Calculated properties

Compound; Space group; System; Functional; Result
Co2PtNi; I4/mmm; (100) surface, 5.4 Å film; WC; "DOS near EF (about ±0.2 eV) 1.660 states/eV per atom; DOS spin polarization near EF -77.35 %; largest atomic spin magnetic moment 1.998 μ_B"
(100) CaHfV₂O₈ surface; I4̄m2; film thickness 3.5 Å; r²SCAN; surface energy 0.73 J m-2
(110) Ta₂SnO₆ surface; C2/m; film thickness 14.1 Å; r²SCAN+rVV10; electron affinity χ 2.81 eV
VW₇Mo₄Pd₄; I4mm; -; GGA-PBEsol; "G_VRH 99.27 GPa; Young's modulus (Voigt–Reuss–Hill average) 266.3 GPa; mixing energy relative to V₂MoPd and W₂MoPd in the P4/nmm structure 3.214 meV atom⁻¹; Hill-averaged Poisson ratio 0.342; aggregate compressional wave velocity VP 5.291 km/s; polycrystalline transverse sound velocity 2.596 km/s"